Simulation summary

Ga2AlAsSb2 in P3m1, No. 156
functional: HSEsol
calculated band gap: 0.8 eV

SnSb2Te4 in R-3m, No. 166
functional: SCAN
remark: doubtful: the gap is so narrow that the bands may be crossed or inverted
calculated band gap: 0.1 eV

Sc2O3 in P-3m1, No. 164
functional: GW (G0W0@PBEsol)
calculated band gap: 5.5 eV
experiment: Sc2O3 (cubic, Ia-3): band gap = 6.0 eV

K3ScF6 in Fm-3m, No. 225, at the lattice parameters of K3GaF6
functional: AM05
calculated band gap: 6.8 eV

ordered W0.4Mo0.6N in P-6m2, No. 187
functional: r2SCAN meta-GGA
calculated band gap: 0.0 eV

Mg3PAs in Cmme, No. 67, -3% (100) biaxial strain
functional: GGA-PBE
calculated band gap: 0.7 eV

MgSnO2 in P4mm, on the lattice of CdSnO2
functional: HSE06@PBE
calculated band gap: 2.2 eV

InAl5P6 in P3m1
functional: r2SCAN meta-GGA
calculated band gap: 1.7 eV

ZrTi2O6 in C222
functional: PW91
calculated band gap: 3.6 eV

SnSe2, 2D sheet
functional: HSE06 hybrid DFT
calculated band gap: 1.4 eV

MoCrTe6 in Fm-3m
functional: DFT-LDA
calculated band gap: 0.0 eV

NaZn2 in Fd-3m, at 2.5 GPa
functional: revPBE
calculated band gap: 0.0 eV

ordered W0.75Mo0.25O3 in P4/mmm, No. 123, -1.2% (110) biaxial strain
functional: RPBE
calculated band gap: 0.2 eV

2H-SiC in P63mc, No. 186, +0.75% (10-10) biaxial strain
functional: GGA-PBEsol
calculated band gap: 2.1 eV
experiment: unstrained SiC (2H, P63mc): band gap = 3.3 eV (indirect)

ordered CdSe0.5Te0.5 in R3m, No. 160
functional: revPBE
calculated band gap: 0.4 eV

Cu15Al4 in P4/mmm, -3% biaxial strain in the (001) plane
functional: DFT-LDA
calculated band gap: 0.0 eV

LaYNb2O8 in C2, No. 5
functional: HSE06@PBE
calculated band gap: 5.7 eV

ordered Pd2Ge0.75Si0.25 in Pmm2, No. 25, under 4 GPa pressure
functional: DFT-LDA
calculated band gap: 0.0 eV

ilmenite-type MgSnO3 in R-3
functional: DFT-LDA
calculated band gap: 2.6 eV
experiment: MgSnO3 (phase not stated): optical gap = 3.38 eV (film, direct allowed, spray-deposited from 1:1 Mg:Sn solution, annealed at 500 C, Tauc plot)

ordered CdS0.375Se0.625 in C2/m, No. 12
functional: PW91
calculated band gap: 0.0 eV

ZnGe4S5 in I4/mmm
functional: GGA-PBEsol
calculated band gap: 0.0 eV

Na2H2OTe in Pm
functional: GW (G0W0@PBEsol)
calculated band gap: 3.4 eV

La2ScAlO6 in R-3, No. 148, (0001) biaxial strain, ε∥ = +1.6%, ε⊥ = 0
functional: GGA-PBEsol
calculated band gap: 4.1 eV

In5AlP6 in Cm, No. 8, -2% [001] uniaxial strain
functional: HSE06@PBE
calculated band gap: 1.7 eV